## second transition state in the aqueous cleavage of the Si-Si bond of SiH2(OH)-SiH3 (a cluster model of silicon) by OH⁻ with N(CH3)4⁺, 3 further explicit waters, etchant at 1 mol/L, its parts already together, associative path; at this point: Si-Si breaks
B3LYP-D4/C-PCM results
Si(central)–Si(leaving) bond length: 3.068 angstrom
imaginary-mode frequency ν_i (magnitude): 110 cm-1